orthorhombic BaPbTi2O6 (barium lead titanium oxide) (space group Imm2, No. 44), neutral O monovacancy (site 3 of 3), 30-atom cell; hybrid DFT (HSE06); calculated widest gap in the density of states around EF 2.332 eV; calculated occupied-unoccupied gap 0.950 eV
rhombohedral AlInNSb (space group R3m, No. 160); DFT (PBE); a 3.941 Å; c-axis length 19.87 Å
monoclinic HfO2, (010) facet, 10.4 Å film; PW91 (remark: doubtful: the cell's symmetry or starting geometry may have kept it from a lower structure); conduction band minimum below the vacuum level 1.95 eV [expt.: HfO2 (phase not stated): electron affinity = 2.5 eV]
ilmenite CdO3Sn (space group R-3, No. 148), (11-20) facet, 5.5 Å film; AM05 (remark: doubtful: it includes the strain energy of another functional's geometry); surface energy 1.05 J m⁻²